Calculated properties

Au2 Cu1 S2 Tl1 (P-31m, no. 162) by HSE -> net moment 0.0 μB/atom